Q: What does PBEsol give for monoclinic InGeGaTe₃ (C2)?
A: The calculated Eg is 0.00 eV.